First-principles data

| Compound | Symmetry | Theory | Bulk elastic modulus [GPa] |
|---|---|---|---|
| ZrSeTe | F-43m, cubic | PET-OMAD-S (machine-learned potential) | 34 |
| ordered BeAs0.5P3.5 | P1, triclinic | PET-OMAD-S (machine-learned potential) | 54 |
| Ir3RhP4S4 | R3, rhombohedral | DFT (PBEsol) | 206 |
| VW2TiSi8 | P4/mmm, tetragonal | PET-OMat-S (machine-learned potential) | 178 |